First-principles data

Ag5(PO4)Te (P4/nmm, No. 129)
functional: DFT-HSE06
computed energy gap: 1.47 eV

Cs2Zr3O7 (P-1)
functional: DFT-HSE06
computed energy gap: 5.64 eV

inverse perovskite Ti3InN
functional: DFT-PBE
computed energy gap: 0.00 eV

Mo2CoGa2B2 (Cmmm, No. 65)
functional: a learned potential, Reuss's bound at 300 K, on a structure that the potential relaxed and DFT didn't
K_R (300 K, MLIP): 200.8 GPa

AcGaAlH (P3m1)
functional: DFT-HSE06
computed energy gap: 0.27 eV

PdTa2Se6 (C2/m, No. 12)
functional: r2SCAN+rVV10
charge-current spin polarization P_j (majority spin positive): 0.0 %
rms group velocity of electrons at the Fermi energy: 3.63 10⁵ m/s
smallest unscreened plasma frequency for any polarisation direction: 0.28 eV
resistivity scaling figure of merit ρ_0 × λ: 81.7 10⁻¹⁶ Ω m²
(ρλ)_min (best transport axis): 32.8 10⁻¹⁶ Ω m²
ħω_p (max): 2.56 eV

ZnNi(CN)4 (P4/nmm, No. 129)
functional: DFT-r2SCAN
density: 2.21 g/cm³
energy above the lowest-energy combination of other phases: 258 meV atom⁻¹
cohesive energy (E_coh): 5.39 eV/atom

SrPt2Si2 (P4/nmm)
functional: r2SCAN+rVV10
integrated solar absorptance A_sol of an optically flat surface: 35 %
E_p,mid/E_p,max of the three principal plasma energies: 1
volume-normalized absorption cross-section of a small spherical particle in water, averaged over λ = 400–700 nm: 29.7 μm² per μm³